Computed values

With r2SCAN, we obtain for BaMg3Ga2 [C2/m] an ε_2 at 0.5 eV excluding the intraband (Drude) term of 56, an ε_2 at 0.75 eV excluding the intraband (Drude) term of 34, an ε_2 at 1 eV excluding the intraband (Drude) term of 29, an ε_2 at 1.25 eV excluding the intraband (Drude) term of 24, an ε_2 at 1.5 eV excluding the intraband (Drude) term of 22 and an ε_2 at 2 eV excluding the intraband (Drude) term of 21. Calculations on LaAgW2O8 (silver lanthanum tungstate) [P-1] with r²SCAN shifted to the HSE06 gap yield a RI at 589 nm (vibration direction 19° from b) of 2.10, a refractive index at 589 nm in a direction 16° from the a axis of 2.20 and a refractive index at 589 nm approximately along c* of 2.36. With r²SCAN+rVV10, we obtain for C14H8Br2 [C2/c] a formation energy of 0.0 eV atom⁻¹. Calculations on NdRhSn [P-62m] with r2SCAN yield an interband ε_2 averaged over 800–2500 nm of 25. Calculations on YScSe2 [R-3m] with r2SCAN yield a 4d-projected local density of states at the Fermi level per eV per yttrium atom of 0.74, a 3d-projected local density of states at the Fermi level per eV per scandium atom of 1.16 and a 4p-projected local density of states at the Fermi level per eV per selenium atom of 0.072. With r2SCAN, we obtain for EuIr2B2 [Fddd] a bulk modulus K of 187 GPa. Calculations on Pd8ZnAs2 [Cm] with r2SCAN yield a 4d-projected local density of states at the Fermi level per eV per palladium atom of 0.37, a 3d-projected local density of states at the Fermi level per eV per zinc atom of 0.010, a 4s-projected local density of states at the Fermi level per eV per arsenic atom of 0.095 and a 4p-projected local density of states at the Fermi level per eV per arsenic atom of 0.49. Calculations on NaUVO5 [C2/c] with r²SCAN+U yield a conduction-band density-of-states effective mass of 3.5 m0, an electron effective density of states (Nc) at room temperature of 1.7e+20 per cm³, a CB1–CB2 separation within the CBM spin channel of 0.06 eV, an energy separation to the opposite-spin conduction band minimum of 0.56 eV, an effective mass (holes) of 11 m0 and a m_h* (DOS) of 11 m0. Calculations on Ca3AgAl3Si2 [P-62m] with r2SCAN yield an interband ε_2 averaged over 800–2500 nm of 22. With r2SCAN, we obtain for CaRhTeO6 [P312] an effective mass of electrons in the (001) plane of 6.6 m0 and an electron mass parallel to the c-axis of 30 m0. Calculations on Fe(VO)2(PO4)2 [P21/c] with r²SCAN+U shifted to the HSE06 gap yield a calculated absorption onset relative to the band gap of 0.19 eV, a direct optical absorption onset E_onset at 10 μm⁻¹ of 3.59 eV, an absorption coefficient at 589 nm from direct transitions of 0.00 per μm and a theoretical maximum power conversion efficiency of a 0.5 μm thick solar cell from direct absorption of 10.0 %. Calculations on Y2CoPt [Amm2] with r2SCAN yield a 4d-projected local density of states at the Fermi level per eV per yttrium atom of 0.82, a 3d-projected local density of states at the Fermi level per eV per cobalt atom of 0.74 and a 5d-projected local density of states at the Fermi level per eV per platinum atom of 0.15. Calculations on Bi3SbSe6 [P21/m] with r²SCAN+rVV10 yield an electron effective mass along the b axis of 0.12 m0, an electron mass 8° off the [101] direction of 0.63 m0 and an electron mass 9° off the [10−1] direction of 0.96 m0. With r²SCAN+rVV10, we obtain for RbKTe5 [Cm] a Rb 4p electron count per atom (filled states) of 6.0, an occupied Rb 4p band center relative to the valence band maximum of -11.47 eV, a K 3p electron count per atom (filled states) of 6.0, an occupied K 3p band center relative to the valence band maximum of -14.52 eV, a Te 5s electron count per atom (filled states) of 1.9 and an occupied Te 5s band center relative to the valence band maximum of -11.11 eV. With r2SCAN, we obtain for Pd3Ag2Se2 [C2/m] a bulk resistivity times mean free path along the axis where the product is largest of 35.2 ×10⁻¹⁶ Ω m². Calculations on Sn3Sb4 [P-43m] with r²SCAN+rVV10 yield a CBM effective mass of 0.25 m0. Calculations on Ho4Zn5Ge6 [Cmc21] with r2SCAN yield a 5d-projected local density of states at the Fermi level per eV per holmium atom of 0.11, a 3d-projected local density of states at the Fermi level per eV per zinc atom of 0.004, a 4s-projected local density of states at the Fermi level per eV per germanium atom of 0.007 and a 4p-projected local density of states at the Fermi level per eV per germanium atom of 0.082. Calculations on SrScPt2Zn [I-4m2] with r2SCAN yield a real relative permittivity (n² − k²) at 633 nm of -0.66 and an absorptive part ε_2 of the complex permittivity for 633 nm light of 11. Calculations on Sc4TaCo5 [P4/mmm] with r2SCAN yield a shortest Ta–Co distance of 2.61 Å and a shortest Sc–Co distance of 2.68 Å. With r2SCAN, we obtain for NaCu2F6 [C2/m] a CBM effective mass of 9.90 m0. With r²SCAN+U, we obtain for K2MnPO3F4 [P21/c] an energy above the hull (EAH) of 0.0 meV atom⁻¹ and a crystal density of 2.80 g cm⁻³. Calculations on LaMg6Ge2 [P4/mmm] with r2SCAN yield an atomic volume of 22 Å³/atom. Calculations on MgHfNi2Bi2 [I-42d] with r2SCAN yield an average Mg Bader charge of 1.60 e, an average Hf Bader charge of 1.56 e, an average Ni Bader charge of -0.93 e and an average Bi Bader charge of -0.64 e. With r²SCAN+rVV10, we obtain for Ti2TaSe6 [P-31m] a bulk resistivity times mean free path along the axis where the product is largest of 161 ×10⁻¹⁶ Ω m².